Computed values

Q: What does PBEsol give for silver indium sulfide (AgInS$_2$) (#156) (remark: without LO-TO splitting)?
A: The highest optical phonon frequency at Γ is 337 cm-1.

Q: What does MACE-MPA-0 (machine-learned potential) give for Ba$_3$OS$_2$ (#164) (+1.6% uniaxial deformation along [1-100]) (remark: without LO-TO splitting)?
A: The highest optical phonon frequency at Γ is 296 cm-1.

Q: What does MACE-MPA-0 (machine-learned potential) give for intermetallic Mo$_2$CuRh (#139) (remark: without LO-TO splitting)?
A: The highest optical phonon frequency at Γ is 210 cm-1.

Task: estimate the PBEsol result for Cu3PS4 (P-43m) (remark: without LO-TO splitting).
Answer: highest optical phonon frequency at Γ 428 cm-1
In the lab, Cu3PS4 (Pmn21) shows a highest zone-centre phonon of 539 cm⁻¹ (298 K, A' mode, IR and Raman).

Q: What does PET-OMAD-S (machine-learned potential) give for intermetallic ScPtSn (#216) (remark: without LO-TO splitting)?
A: The highest optical phonon frequency at Γ is 207 cm-1.

Q: What does EAM (force field) give for intermetallic Ti$_4$PdAg (#65) (remark: doubtful: it relaxed to a cell whose proportions differ from the given one's by over 8%; without LO-TO splitting)?
A: The highest optical phonon frequency at Γ is 272 cm-1.

Q: What does r2SCAN+D3(BJ) give for ordered W$_{0.75}$Mo$_{0.25}$S$_{0.75}$Se$_{1.25}$ (#156) (under biaxial strain of -2% in the (0001) plane) (remark: without LO-TO splitting)?
A: The highest optical phonon frequency at Γ is 430 cm-1.

Q: What does PBEsol give for gallium aluminum arsenide (Ga$_3$Al$_4$As$_7$) (#160) (remark: without LO-TO splitting)?
A: The highest optical phonon frequency at Γ is 379 cm-1.